Calculated properties

At the rev-vdW-DF2 level, the reaction HBr* → Br* + H* on Mo/N-terminated β-Mo2N(001) (remark: the saddle is mainly another motion than the bond's breaking) shows a Br-H distance in the transition state (breaking bond) of 1.47 Å, a magnitude of the transition state's imaginary frequency (rigid slab) of 55 cm-1, a net Bader charge on the adsorbate in the transition state of -0.03 e and a zero-point correction to the forward barrier of -0.03 eV. At the LAK + Boltzmann transport with a constant mean free path level, Nb3Te4 [P63/m] (r2SCAN structure) (remark: the same calculation in r2SCAN missed its lab check; without dispersion, so weakly bound layers or chains may lie too far apart; a component's sign depends on the scattering that is assumed; so anisotropic that a polycrystal's value can lie far from the mean; numerically unsure, as it hardly conducts in one direction) shows an ordinary weak-field Hall coefficient at 295 K (negative if electron-like) (field along a) of 1.88 ×10⁻¹⁰ m³/C, an ordinary weak-field Hall coefficient at 295 K (negative if electron-like) (field along c) of 27.3 ×10⁻¹⁰ m³/C and an ordinary weak-field Hall coefficient at 295 K (negative if electron-like) (averaged over directions) of 10.3 ×10⁻¹⁰ m³/C.